Calculated properties

Ti5Fe (Cmmm)
functional: PBEsol
bulk modulus B0: 135 GPa

ZnFe2CrO6 (R3)
functional: MACE-MPA-0 (machine-learned potential)
bulk modulus B0: 138 GPa